{"formula": "Si(111), with one H on each top Si atom", "case": "etch step (*Si)SiCl3 → *SiCl + SiCl2(g) (SiCl2 leaving), 1.15 nm² cell", "xc": "r2SCAN+rVV10", "Si-Cl separation at the saddle point (bond formed in the reaction) [Å]": 2.34, "r(Si-Cl) at the TS, bond broken [Å]": 2.33, "Si-Si distance at the transition state, a bond that the reaction breaks [Å]": 2.72, "lower limit of the imaginary vibrational frequency at the transition state [cm^-1]": 129}
{"formula": "OH-covered SiO2 (101) surface (α-cristobalite model) with 4.9 (Si-O)3Si-OH groups per nm²", "case": "etch step (*CH2)(*O)2SiF + HCl(g) → (*O)2SiClF + *CH3 (HCl breaking the Si-C back bond; CH2 in place of one of the site's O neighbours), 1.63 nm² surface cell", "xc": "r2SCAN+rVV10", "Si-Cl separation at the saddle point (bond formed in the reaction) [Å]": 2.55, "C-H separation at the saddle point (bond formed in the reaction) [Å]": 1.19, "r(Cl-H) at the TS, bond broken [Å]": 1.91, "r(Si-C) at the TS, bond broken [Å]": 2.12, "lower limit of the imaginary vibrational frequency at the transition state [cm^-1]": 285}